First-principles data

Q: What does RPBE on rescaled r2SCAN geometries give for the substitutional-interstitial Rh-C pair (Rh on the Cu site) in Cu [Fm-3m, #225] (supercell of 108 sites, pair distance 3.09 Å, 3 shared host neighbours, C with 6 neighbouring Cu) (remark: not checked against measurements; may not be converged with the k-mesh)?
A: The binding energy (positive if they attract) is -0.036 eV.